DFT results

[r²SCAN+rVV10] SrPb4Se5 in No. 123: shear modulus = 29 GPa, elastic modulus = 74 GPa
[r²SCAN] FeGa2Al in No. 136: shear modulus = 75 GPa, elastic modulus = 180 GPa
[r²SCAN] Sn5GeSi2 in No. 82: shear modulus = 36 GPa, elastic modulus = 88 GPa
[r²SCAN+rVV10] MoFeGe in F-43m: shear modulus = 108 GPa, elastic modulus = 280 GPa
[r²SCAN] Ni2SbAs in P-6m2: shear modulus = 50 GPa, elastic modulus = 134 GPa
[r²SCAN] HfB2O5 in Pbcn: shear modulus = 42 GPa, elastic modulus = 108 GPa
[r²SCAN] Y7ZrW4N16 in R-3m: shear modulus = 91 GPa, elastic modulus = 236 GPa
[r²SCAN] Re3H in P-31m: shear modulus = 224 GPa, elastic modulus = 561 GPa
[r²SCAN+rVV10] As2TeO8 in No. 9: shear modulus = 83 GPa, elastic modulus = 202 GPa
[r²SCAN] Tb3Al in No. 194: shear modulus = 34 GPa, elastic modulus = 84 GPa
[r²SCAN+rVV10] B6As2P in Fddd: shear modulus = 59 GPa, elastic modulus = 138 GPa
[r²SCAN] Cs2AgIn3Te6 in C2/c: shear modulus = 8 GPa, elastic modulus = 21 GPa
[r²SCAN] Cs2WO4 in C2/m: shear modulus = 8 GPa, elastic modulus = 22 GPa
[r²SCAN+rVV10] CdZnSi2P4 in No. 82: shear modulus = 50 GPa, elastic modulus = 126 GPa
[r²SCAN+U] KBa2FeGe2O8 in No. 164: shear modulus = 40 GPa, elastic modulus = 104 GPa
[r²SCAN+rVV10] GeSi3 in No. 160: shear modulus = 66 GPa, elastic modulus = 160 GPa